Calculated properties

lithium lead fluoride Li$_2$PbF$_4$ [I422]
functional: r2SCAN
electronic permittivity: 2.70
lowest optical vibration: -42 cm⁻¹
highest vibration at Γ, with the longitudinal shift: 636 cm⁻¹

cesium rubidium bismuth chloride Cs$_2$RbBiCl$_6$ [R-3]
functional: r2SCAN
electronic permittivity: 2.75

LiTlMoO4 [R3]
functional: r2SCAN
electronic permittivity: 3.24
lowest optical vibration at Γ: 41 cm⁻¹
highest vibration at Γ, with the longitudinal shift: 938 cm⁻¹

KCuAu2S2 [P21/m]
functional: r2SCAN
electronic permittivity: 5.80
lowest optical vibration: 25 cm⁻¹
highest vibration at Γ, with the longitudinal shift: 408 cm⁻¹
frequency of K in step with its own copies: 72 cm⁻¹

lithium calcium actinium nitride LiCaAcN$_2$ [P3m1]
functional: r2SCAN
electronic permittivity: 6.25

nickel telluride NiTe$_2$ [C2/c]
functional: r2SCAN
electronic permittivity: 22.11

cobalt aluminum oxide CoAlO$_3$ [R-3]
functional: r2SCAN
electronic permittivity: 5.54
lowest optical vibration at Γ: 312 cm⁻¹
highest vibration at Γ, with the longitudinal shift: 786 cm⁻¹
mean frequency of the polar vibrations: 507 cm⁻¹

thallium palladium sulfide TlPd$_2$S$_3$ [R-3m]
functional: r2SCAN
electronic permittivity: 13.49